Simulation summary

We ran PBEsol on WTiNb₂O₈ in Cm (P = 9 GPa) and found that its N(E) within ~0.4 eV of E_F is 0.274 states/eV per atom. We ran GFN1-xTB (tight binding) on CuPt-ordered GaP₀.₅As₀.₅ and found that its V/N is 23.2 Å³ per atom. When MgZnO2 in Pmc21 (on the lattice of CdZnO2) is calculated with PBEsol, the bulk modulus K is 63 GPa. We ran PBE+D3(BJ) on CsBiO2 in R-3m and found that its V/N is 20.5 Å³ per atom. When Al₂NP in R3m ((0001) plane strained biaxially by +0.75%) is calculated with PBE, the V/N is 15.5 Å³ per atom. When VTiTaHfSi₈ in Cm (+1% [010] uniaxial strain) is calculated with PBEsol, the V/N is 14.4 Å³ per atom. When ordered Nb₀.₅Ta₀.₅TiC₂ in Pmmm (P = 16 GPa) is calculated with r²SCAN, the theoretical E_gap is 0.00 eV. When zinc blende InAs (+1.5% strain along the [111] axis, no transverse cell relaxation) is calculated with HSE06, the theoretical E_gap is 0.27 eV. In the lab, unstrained InAs (zinc blende, F-43m) shows a band gap of 0.36 eV.